Computed values

At the PBE-D4 level, ZIF(Mg) with F at each of ligand sites 2, 4 and 5 shows a static permittivity of 1.87, a density of 1.03 g/cm³ and a largest sphere that fits of 10.5 Å.

According to PBE perturbation theory for the electronic part and Born charges, with r²SCAN-D4 force constants, CAN-SiGeO$_4$ with 12 bridging CF$_2$ groups has a static permittivity of 3.76.